rhombohedral Zr4SO3H4Br4 (R3m) was studied in revTPSS (remark: doubtful: it includes the strain energy of another functional's geometry), where its ΔH_mix relative to ZrSHBr (R3m) and ZrOHBr (R3m) equals 1.912 meV atom⁻¹.